- wurtzite GaN, calcium–scandium defect pair (CaGa–ScGa), charge 0, spin 1/2, about C1 symmetry: DD-PBE0 on HSE06 geometries sum of Ca atomic spin populations 0.04 electrons, sum of Ga atomic spin populations -0.02 electrons, sum of N atomic spin populations 0.98 electrons, sum of Sc atomic spin populations 0.00 electrons
- diamond cubic Si [Fd-3m, cubic], calcium interstitial defect (Ca_i), charge 0, spin 1, about C3v symmetry: DD-PBE0 on HSE06 geometries (remark: probably depends on the cell's size) sum of Ca atomic spin populations 0.12 electrons, sum of Si atomic spin populations 1.88 electrons
- monoclinic ZrO2, calcium–titanium defect pair (CaZr–TiZr), charge -1, spin 1/2, about C1 symmetry: r2SCAN on HSE06 geometries (remark: this charge is never the stable one) sum of Ca atomic spin populations 0.01 electrons, sum of O atomic spin populations 1.04 electrons, sum of Ti atomic spin populations -0.02 electrons, sum of Zr atomic spin populations -0.03 electrons